{"compound": "2H-CuInO2(11-20) slab", "space_group": "P63/mmc", "system": "6.6 Å film", "method": "DFT-LDA", "remark": "doubtful: it includes the strain energy of another functional's geometry", "specific surface energy [J/m2]": 1.06}
{"compound": "NbCoSn", "space_group": "I-4m2", "system": "Pt incorporated on the Co sublattice, under -1.5% of biaxial strain in the (001) plane, 1 in 8", "method": "WC", "remark": "doubtful", "calculated largest energy gap near the Fermi level [eV]": 0.808}